1. 4H-SiC, defect pair of vanadium incorporated on the Si sublattice and the F interstitial, 4H polytype, charge -1, spin 1/2, on the hexagonal site of Si, about Cs symmetry, nucleus: Si with 1 F at 1.88 Å and 4 C at 1.91 to 1.94 Å, 3.08 Å from the atom with the most spin, mean of 2 alike: HSE06 (remark: a mean over unlike nuclei or directions; the isotropic part lacks core polarization) isotropic hyperfine constant a(²⁹Si) -24.3 MHz, anisotropic ²⁹Si hyperfine constant b (A∥ = a + 2b) -1.84 MHz